CsRbPdBrCl<sub>5</sub> (space group Imm2, No. 44)
functional: PET-OMAD-S+D3(BJ) (machine-learned potential)
transverse speed of sound in a polycrystal: 1.579 km/s
elastic Debye temperature: 175.9 K